Computed values

[r2SCAN+SOC] Mn4Ca3Si4 [I-43m, no. 217]: magnetic anisotropy constant K = -0.32 MJ/m³, magnetic anisotropy energy (MAE) = -0.11 meV per magnetic atom
[DFT (r2SCAN)] CaIr3Ge7 [R-3c]: EFG V_zz (Ir) = 6.76 ×10²¹ V/m², Ir quadrupolar asymmetry parameter η_Q = 0.65
[DFT (r2SCAN)] Na2SiO3 [Cmc21, no. 36] (remark: signs depend on the cell's orientation): 33 component of the linear electro-optic tensor r = -0.36 pm/V, 23 component of the linear electro-optic tensor r = 0.19 pm/V
[DFT (r2SCAN)] UFeKS3 [Cmcm, no. 63]: Fe 3d contribution to N(E_F) in states per eV per Fe atom = 0.71, U 6d contribution to N(E_F) in states per eV per U atom = 0.19, U 5f contribution to N(E_F) in states per eV per U atom = 0.89, S 3p contribution to N(E_F) in states per eV per S atom = 0.047
[r2SCAN with HSE06 band edges] double perovskite WMgCa2O6, W_Mg defect, defect formation energy minimized over growth conditions: formation energy in the +3 charge state with the Fermi level at the valence band maximum = -10.01 eV, formation energy in the +2 charge state with the Fermi level at the valence band maximum = -6.20 eV, formation energy in the +1 charge state with the Fermi level at the valence band maximum = -2.30 eV, formation energy in the 0 charge state with the Fermi level at the valence band maximum = 2.13 eV, formation energy in the -1 charge state with the Fermi level at the valence band maximum = 6.74 eV, formation energy in the -2 charge state with the Fermi level at the valence band maximum = 11.48 eV
[DFT (r2SCAN)] AlGaAuNb [Pmmm, no. 47]: EFG V_zz (Au) = 28.3 ×10²¹ V/m², Au quadrupolar asymmetry parameter η_Q = 0.34
[r2SCAN with HSE06 band edges] cubic perovskite SnBaO3, Sn_i defect, defect formation energy minimized over growth conditions (remark: further charges may be stable): defect formation energy at mid-gap = 3.39 eV
[DFT (r2SCAN)] Pt2YLaSi2 [P-3m1, no. 164]: EFG V_zz (Pt) = 25.8 ×10²¹ V/m², Pt quadrupolar asymmetry parameter η_Q = 0.00